Task: estimate the HSE12+SOC result for rhombohedral In3Al2P3Sb2 in R3m (under +0.75% shear between [11-20] and [0001]).
Answer: calculated E_g 0.22 eV